Calculated properties

formula & symmetry & system & theory & remark & result \\
\hline
SrCo2F6 & Cm & (11-2) surface & DFT (r2SCAN) & - & surface energy per unit area 0.59 J/m2 \\
Rb$_{2}$GeCl$_{4}$ & P2$_{1}$2$_{1}$2 & - & r2SCAN+rVV10 & - & atomic volume 32.2 Å³ per atom \\
V$_{4}$AlCe$_{2}$LiO$_{16}$ & C2/m & - & hybrid DFT (HSE06) & - & D$_{calc}$ 3.92 g/cm^3; energy above the convex hull of competing phases 65 meV atom⁻¹ \\
BiGe$_{7}$O$_{15}$F & P1 & ISPIN = 1 & hybrid DFT (HSE06) & - & atomic volume 17.3 Å³ per atom \\
TaGaO$_{3}$ & R3m & - & hybrid DFT (HSE06) & - & total magnetic moment per atom 0.00 μB per atom \\
Re$_{3}$B$_{4}$ (100) & Cmcm & - & DFT (r2SCAN) & - & work function 4.84 eV \\
Cu$_{8}$Pt (301) & I4/mmm & - & the study of a molecule's splitting in DFT (r2SCAN, on a path from the gas that only a learned potential relaxed) & on (301) & activation barrier E$_{a}$ for dissociative adsorption of H$_{2}$(g) calculated with the r2SCAN functional 0 eV \\
Cu$_{16}$O$_{7}$N & I-43m & - & DFT (r2SCAN) & - & modulus of rigidity (G) 6 GPa; elastic modulus 17 GPa \\
ZnHoPO & R-3m & - & DFT (r2SCAN) & - & atomic volume 16.1 Å³ per atom \\
Cd$_{2}$Zn$_{2}$S$_{4}$HBr & P2$_{1}$/m & - & G0W0 with the Wannier-Mott model (from r2SCAN) & with the binding by the Wannier-Mott model & computed G0W0+BSE optical gap 3.23 eV; G0W0-BSE energy of the first direct exciton 3.23 eV \\
Cu$_{2}$CsSb & C2/m & - & r2SCAN+rVV10 & - & atomic volume 29.5 Å³ per atom \\
GaScAc$_{2}$O$_{6}$ & R-3 & - & DFT (r2SCAN) & - & D$_{calc}$ 8.44 g/cm^3; energy above the convex hull of competing phases -2 meV atom⁻¹; atomization energy per atom 6.47 eV atom⁻¹ \\
2H-MoSeS & P63mc & - & r2SCAN+rVV10 & - & D$_{calc}$ 5.95 g/cm^3; energy above the convex hull of competing phases 6 meV atom⁻¹; atomization energy per atom 4.79 eV atom⁻¹ \\
Al$_{6}$Gd$_{5}$LaO$_{18}$ & P321 & H at an interstitial site & DFT (r2SCAN) & may include the filling of a band & E$_{b}$ of one added H atom -3.40 eV \\
D019 AlLa$_{3}$ (30-31) & - & - & DFT (r2SCAN) & - & work function 2.92 eV \\
Mn$_{3}$O$_{10}$Se$_{3}$ & C2/m & - & DFT (r2SCAN) & the magnetic order is undecided & largest atomic magnetic moment 4.00 Bohr magnetons; magnetic polarization J 0.17 T; unsigned degree of spin polarisation at E$_{F}$ 56 %; ferromagnetic stabilization energy relative to the lowest competing magnetic order -7 meV per magnetic atom \\
Al$_{16}$InNi$_{31}$Hf$_{16}$ & I-43m & - & DFT (r2SCAN) & - & D$_{calc}$ 9.70 g/cm^3; atomization energy per atom 5.38 eV atom⁻¹; DOS(E$_{F}$) 0.687 per eV per atom \\
Ta$_{2}$MgC & P-3m1 & - & DFT (r2SCAN) & - & modulus of rigidity (G) 91 GPa; elastic modulus 225 GPa \\
CsBa3Si4 & Pmmn & - & r2SCAN+rVV10 & - & E$_{f}$ -0.41 eV atom⁻¹ \\
Bi$_{5}$Ba$_{4}$As$_{2}$ & P2/m & - & r2SCAN+rVV10 & - & D$_{calc}$ 7.48 g/cm^3; energy above the convex hull of competing phases 40 meV atom⁻¹; atomization energy per atom 3.43 eV atom⁻¹; DOS(E$_{F}$) 0.38 per eV per atom \\
Li4Cr2Si3O10 & C2/c & - & r2SCAN+U & - & largest atomic magnetic moment 3.11 Bohr magnetons; magnetic polarization J 0.00 T; ferromagnetic stabilization energy relative to the lowest competing magnetic order -15 meV per magnetic atom \\
sodium strontium orthoborate & P2$_{1}$/c & - & DFT (r2SCAN) & - & donor level depth E$_{C}$ − E$_{D}$ (hydrogenic model) 159.14 meV; orbit radius of a donor electron in the hydrogenic model 5.4 Å; static permittivity ε$_{s}$ in the screened Coulomb potential of a point charge 9.1 \\
In$_{4}$Se$_{5}$S & Imma & - & r2SCAN+rVV10 & - & atomic volume 26.9 Å³ per atom \\
Mg30HgZnSe31 & Cm & - & the study of doping limits (r2SCAN+rVV10, against HSE06's band edges) & - & n-type Fermi-level limit below E$_{C}$ 0.96 eV; p-type doping limit above the VBM 0.99 eV; doping limit (lesser of n-type and p-type) 0.96 eV \\